First-principles data

WOCl₄ adsorbed on the hydroxylated anatase TiO₂ (001) surface (4.7 terminal OH nm⁻²) (coverage 0.78 per nm², intact) was studied in r2SCAN+rVV10 (remark: the real surface's reconstruction is left out), where its shortest bond from adsorbate O to surface Ti equals 2.48 Å, its shortest bond from adsorbate Cl to surface Ti equals 2.48 Å, its shortest bond from adsorbate W to surface O equals 1.93 Å, its length of the shortest O-H···Cl H-bond, measured from the surface H atom to the acceptor equals 2.43 Å, its largest-magnitude change in W-Cl bond length on adsorption (signed) equals 0.314 Å and its largest-magnitude change in W-O bond length on adsorption (signed) equals 0.049 Å.
EtOH adsorbed on TiN(111), with a full layer of O in the places of the next N (coverage 1.08 per nm², intact) was studied in rev-vdW-DF2 (remark: an idealized termination), where its shortest bond from adsorbate O to surface Ti equals 2.21 Å.